First-principles data

Compound; Symmetry; Case; Method; Remark; Result
wurtzite AlN with Sc on 50% of the cation sites; -; stress-free, one quasi-random Al24Sc24N48 cell; r2SCAN+rVV10; -; "mean Bader charge of Al 2.49 e; mean Bader charge of Sc 1.88 e; mean Bader charge of N -2.19 e"
Nb7B6C3; Cmmm; r2SCAN-relaxed structure, a < c < b; PBEsol + Boltzmann transport with a constant mean free path; not checked against measurements; "transverse orbital magnetoresistance Δρ/ρ (averaged over three axes, with field times mean free path at 100 T nm) 5.5 %; transverse orbital magnetoresistance Δρ/ρ (averaged over three axes, with field times mean free path at 1000 T nm) 110 %; longitudinal orbital magnetoresistance Δρ/ρ (averaged over three axes, with field times mean free path at 100 T nm) 2.5 %; longitudinal orbital magnetoresistance Δρ/ρ (averaged over three axes, with field times mean free path at 1000 T nm) 27 %"
low-density a-InGaZnO4 (ρ = 5.24 g/cm³); -; "In atom (neighbours O at 2.09, 2.10, 2.15, 2.28, 2.34 and 2.40 Å; nearest metal Zn at 3.17 Å; 2.78 Å from the defect) at interstitial H (charge +1; as a hydroxyl; nearest metals Zn at 2.5 Å, Zn at 2.5 Å, In at 2.8 Å, In at 2.8 Å and Ga at 2.9 Å)"; HSE06 ΔSCF on r2SCAN geometries; "not checked against measurements; a learned potential made the glass; includes a lasting rearrangement of the glass; without the cell's charged background, about 0.2 eV higher per unit of positive charge"; core-level In 3d binding-energy shift (relative to its element's mean in the defect-free film) 0.28 eV
Ge-doped InAs (F-43m, 5.6×10²⁰ cm⁻³, 3.12% of In sites substituted); -; neutral dopants in a periodic supercell, lattice constants fixed at the undoped r2SCAN+rVV10 values, without SOC; TASK on r2SCAN geometries; the same calculation in HSE06 missed its lab check; "rise of the absorption edge (undoped host with as many electrons in rigid bands) 1.381 eV; optical effective mass (undoped host with as many electrons in rigid bands) 0.263 m_e; unscreened plasma energy (undoped host with as many electrons in rigid bands) 1.71 eV"
amorphous In-Ga-Zn oxide (In:Ga:Zn = 1:1:2); -; In atom (bonded to 6 O at 2.11 to 2.36 Å), defect-free, quenched sample 1; r2SCAN with semicore states; "such values missed their lab check, which had only other elements; a learned potential made the glass"; quadrupole coupling C_Q of ¹¹⁵In -204 MHz
a-InGaZnO (In:Ga:Zn = 2:2:1); -; O atom (bonded to 3 In and 1 Ga at 1.96 to 2.31 Å), pristine structure from quench run 1; LAK on r2SCAN geometries; "such values missed their lab check; a learned potential made the glass"; quadrupole coupling C_Q of ¹⁷O -2.10 MHz
oxygen vacancy near the a-La2O3/a-HfO2 interface; -; in a-La2O3 3.5 Å from interface 2, at a site bound to 4 La, Fermi energy at the a-La2O3 valence-band edge, against the isolated O2 molecule; r²SCAN; "one site in one model; a nearby site is lower; a lower state of another sort isn't counted; not converged with the cell's size; a lower structure may be missing; not checked against measurements"; formation energy (charge +2) 0.43 eV
AlHMe2 adsorbed on Ru(0001), with a full layer of H in fcc hollows; -; molecular adsorption, coverage 0.99 nm⁻²; r2SCAN+rVV10; a bond of the surface opens; "deformation energy of the surface 0.59 eV; deformation energy of the adsorbate 0.99 eV; interaction energy of the deformed adsorbate and surface -2.83 eV; nonlocal dispersion term of the adsorption energy -0.40 eV"
HfO2:(Al,F) in the polar Pca2₁ phase, 3.12% cation-site Al and 1.56% anion-site F; -; relaxed lattice parameters and positions (zero stress), one Hf31AlO63F SQS, no configurational averaging; r2SCAN+rVV10; not checked against measurements; "lattice constant a 5.235 Å; lattice constant b 5.007 Å; lattice constant c 5.041 Å"
hydroxylated (-111) surface of monoclinic ZrO2 with 4.5 bridging OH groups per nm²; -; "C atom (in C6H17N2OZr; bonded to 2 H, N and C; one of 2 alike) of the adsorbed product of the step O-Zr(NEtMe)3* + H2O → O-Zr(NEtMe)2(OH)* + HNEtMe (earlier: Zr(NEtMe)4 binds at O-H and loses NEtMe as HNEtMe), at a coverage of 0.75/nm²"; r2SCAN ΔSCF on r2SCAN+rVV10 geometries; "not checked against measurements; the product may have lower forms"; "core-level C 1s binding-energy shift (relative to C bonded to 2 H, N and C in gaseous Zr(NEtMe)4) -0.30 eV; initial-state part of the C 1s shift (relative to C bonded to 2 H, N and C in gaseous Zr(NEtMe)4) 0.39 eV; final-state (screening) part of the C 1s shift (relative to C bonded to 2 H, N and C in gaseous Zr(NEtMe)4) -0.69 eV"
NH3 adsorbed on dried amorphous SiO2, with strained, exposed Si and 1.4 free OH per nm²; -; coverage 0.69 per nm², intact; RPBE-D3//r2SCAN+rVV10; "the same calculation in r2SCAN+rVV10 missed its lab check; one small patch, and a learned potential made the glass; the surface is metastable, as it has a lower form"; adsorption energy (negative if bound) -1.37 eV
RhSi thermal ALD with sequential RhCp(CO)2 and SiH3N(CH3)2 pulses on Si-terminated RhSi(011) (MnP-type cell with b < a < c); -; doses: 10 Pa for 2 s then 100 Pa for 10 s, with 5 s purges; a mean-field microkinetic model on optB88-vdW//rev-vdW-DF2 (worse than guessing on published processes); "this model missed its lab check; the model has no sink for the precursor's carbon, so any that stays limits growth"; lowest temperature of the ALD window (scanned from 50 to 400 °C) 400 °C